Simulation summary

* Al3B5N5P3 (space group Cm): rVV10 volume 11.2 A^3/atom
* WSn3Cd3O12 (space group R3), neutral Cd on the Sn site (Cd_Sn), calculated in a cell of 38 atoms: AM05 (remark: doubtful: the moment doesn't fit the electron count, so bands are partly filled on this k-mesh) calculated widest gap in the density of states around EF 1.380 eV, calculated gap between the highest occupied and lowest unoccupied levels 0.000 eV
* Sn4NiCo (11-20) surface (space group R-3m), t_film = 8.7 Å: HSE06 (remark: doubtful: it includes the strain energy of another functional's geometry) specific surface energy 0.90 J/m²
* WO2F2, Nb substituting for W in a sheet, 25% Nb: r2SCAN valence band maximum below the vacuum level 9.03 eV
* AlB2-type hafnium diboride (space group P6/mmm), substitutional Pd on the Hf site (Pd_Hf), 1/8 substitution: HSE06 (remark: doubtful: it includes the strain energy of another functional's geometry) substitutional energy 5.03 eV
* AgNi3CoNb (space group R3m): LDA volume 11.9 A^3/atom
* IrRh3P8 (space group P1): r2SCAN lowest photon energy hν with α ≥ 10 μm⁻¹ 1.507 eV, reflectivity R(λ = 589 nm) 45.43 %, optical constant n at 589 nm 4.859, extinction coefficient at 589 nm 1.134, optical constant n at 193 nm 1.842, extinction coefficient at 193 nm 2.342
* TiSe2 (space group Fd-3m), (001) surface, 5.0 Å film: optB88-vdW (remark: doubtful: it includes the strain energy of another functional's geometry) specific surface energy 0.49 J/m²